HSE06 on r2SCAN geometries run on InGaZnO₄ quenched into the amorphous state at 3 K ps⁻¹, O atom (bonded to 1 In, 1 Ga and 2 Zn; 2.93 Å from the defect) at interstitial H (charge -1; as H on metal; nearest metals Zn at 1.7 Å, In at 1.8 Å, In at 2.8 Å, Ga at 3.3 Å and Zn at 3.5 Å) (remark: such values missed their lab check; a learned potential made the glass; usually not the lowest form at this charge) finished: ¹⁷O NMR quadrupolar coupling parameter C_Q = -2.60 MHz